According to GGA-PBE, a two-dimensional (2D) nanosheet of Ti2Te3S (on the lattice of Mo2Te3S) has a density of states within about 0.2 eV of the Fermi level of 0.839 states/eV per atom.
At the PW91 level, SiIn (#186) shows a density of states within about 0.2 eV of the Fermi level of 0.516 states/eV per atom and a mean Fermi velocity of 7.277 10⁵ m/s.
According to r²SCAN, Sn3InAu (#9) (-1.5% uniaxial strain along [001]) has a density of states within about 0.2 eV of the Fermi level of 0.390 states/eV per atom, an energy relative to the unstrained cell of 0.872 meV/atom and a uniaxial stress, positive in tension of -0.689 GPa.
According to GGA-PBE, A15 GaV3 (#223) (spins alternating (111) planes) has a density of states within about 0.2 eV of the Fermi level of 1.923 states/eV per atom, a largest spin moment on one atom of 0.000 μB and an energy relative to the ferromagnetic start of 1.11 meV per V atom.
According to GGA-PBEsol, L12 Ni3Pt (Pm-3m) has a density of states within about 0.2 eV of the Fermi level of 1.627 states/eV per atom, a spin polarisation near the Fermi level of -64.64 %, a shear modulus (Hill average) of 102.4 GPa, a Young's modulus (Hill average) of 268.4 GPa, an elastic constant C11 of 319.9 GPa and an elastic constant C12 of 194.3 GPa.
According to revTPSS, NiCoPd2 (#156) has a density of states within about 0.2 eV of the Fermi level of 1.178 states/eV per atom, a mean Fermi velocity of 2.928 10⁵ m/s, a spin polarisation near the Fermi level of -68.00 % and a largest spin moment on one atom of 1.947 μB.
According to r²SCAN, Mo3Ti (#65) has a density of states within about 0.2 eV of the Fermi level of 0.838 states/eV per atom and a mean Fermi velocity of 4.630 10⁵ m/s.
At the GGA-PBEsol level, Rh2YSi2 (#139) (at 2 GPa) shows a density of states within about 0.2 eV of the Fermi level of 0.417 states/eV per atom.